Computed values

Formula, Symmetry, Case, Theory, Remark, Result
MgZnIr4O8, F-43m, -, PBEsol, doubtful, directional harmonic mean hole mass ⟨1/m_h*⟩⁻¹ 3.579 m_0
P2TaNbO8, Pm, -, PBEsol, -, average volume per atom 13.0 Å^3/atom
SiSn, P3m1, +3% biaxial strain in the (0001) plane, PBEsol, -, DOS near E_F (about ±0.2 eV) 0.134 states/eV per atom
Pt2GeSi, Pmc21, -3% uniaxial strain along [010], PBE, -, maximum distance from Ge to its first-shell neighbors 3.011 angstrom; strain averaged over the two transverse directions 1.091 %
Au2Se3, Fdd2, -, MACE-MPA-0 (machine-learned potential), -, E_f 0.00 eV atom⁻¹
ZrSn4S10, #164, biaxially strained by +0.8% in the (0001) plane, PBE+D3(BJ), -, (0001) out-of-plane strain -0.637 %
Sn4C3Ge, R3m, +1.6% biaxial strain in the (0001) plane, LDA, -, computed electronic band gap 0.00 eV
Zr3NbMo2N6, #8, -, PBEsol, -, E_f -1.21 eV atom⁻¹
LiRhAl2, #225, biaxially strained by +2% in the (001) plane, PBE, -, DOS near E_F (about ±0.2 eV) 0.382 states/eV per atom; Fermi velocity averaged over the Fermi surface 7.939 10⁵ m/s; strain energy 3.760 meV atom⁻¹; average in-plane stress (σ_xx + σ_yy)/2 (tensile > 0) 2.381 GPa
YInGa4N6, #8, -, PBE0@PBE, -, computed electronic band gap 3.09 eV
wurtzite GaAs, P63mc, "-2.4% uniaxial strain along [1-100], other dimensions held", GFN1-xTB (tight binding), -, strain energy 4.354 meV atom⁻¹; applied uniaxial stress (σ > 0 for tension) -2.498 GPa
Ca2Mn7F18, P-1, -, PBE+U, -, average volume per atom 14.2 Å^3/atom